First-principles data

A thin (11-20)-oriented layer of GaCuMn (about 8 Å thick, with nickel in place of the outermost copper) was studied in DFT (r2SCAN), where its density of states within about 0.2 eV of the Fermi level equals 0.507 states/eV per atom, its spin polarisation near the Fermi level equals -39.73 % and its largest spin moment on one atom equals 4.019 μB.
Cu4IrTa [F-43m] was studied in MS-PBEl, where its volume equals 12.4 Å³/atom.
A (110)-oriented surface of AuIrHf4 [P4/mmm] (9.1 Å thin film) was studied in hybrid DFT (HSE06), where its work function equals 3.95 eV.
Within DFT (r2SCAN), a neutral nickel antisite on the silicon site (Ni_Si) in Ga3NiSc3Si2 [P31m] (supercell size: 27 atoms, reference: pure elements) is found to have a defect formation energy of -0.35 eV.
Within PBEsol+DMFT, FeCo [P-3m1] is found to have a largest lasting moment of a d shell in the paramagnet of 2.314 μB and a largest instantaneous moment of a d shell of 2.630 μB.
Within hybrid DFT (HSE06), a neutral Cu vacancy in Sr3Au4Cu2 [C2/m] (27-atom cell, from the pure elements) (remark: doubtful: it includes the strain energy of another functional's geometry) is found to have a defect formation energy of 0.13 eV.
Within HSE12s, the (010) surface of HgZnS2 [Pna21] (11.9 Å film) is found to have a calculated smallest direct gap of 2.418 eV.
Within PET-OMat-S (machine-learned potential), Zn2Rh2Ba [I4/mmm] (remark: doubtful: the cell is unstable against strain in DFT) is found to have a bulk modulus of 41 GPa.
The (010) surface of YScNi2Zn [Imm2] (10.4 Å film) was studied in DFT-LDA, where its calculated band gap equals 0.00 eV.
Within PBEsol+SOC, a (110)-oriented surface of Co4FeMn5 [P4/mmm] (4.0 Å thin film) is found to have a work function of 4.05 eV.
The (110) surface of AgSn [I4/m] (15.0 Å film) was studied in hybrid DFT (HSE06), where its calculated band gap equals 0.00 eV.
A (10-10)-oriented surface of Sn2Pd6Sc [P-62m] (12.9 Å thin film) was studied in r²SCAN+SOC (remark: doubtful: it includes the strain energy of another functional's geometry), where its surface energy equals 1.22 J/m2.
Al4InAs2Sb3 [Cm] was studied in DFT (PBEsol), where its hole mass (harmonic mean over directions) equals 0.157 m_e.
Within HISS, a thin (001)-oriented layer of PbF3 (about 9 Å thick, with bromine in place of the outermost fluorine) is found to have an electron affinity of 4.96 eV.
Within hybrid DFT (HSE06), a (100)-oriented surface of InCaAs [P4/nmm] (12.5 Å thin film) (remark: doubtful: it includes the strain energy of another functional's geometry) is found to have a surface energy of 0.76 J/m2.
A lead-for-indium substitution (Pb_In) (site 2 of 2) in GaIn3As4 [Pmm2] (substitution level 1/12) was studied in PBEsol+D3(BJ) (remark: doubtful: it includes the strain energy of another functional's geometry), where its substitution energy equals 1.26 eV.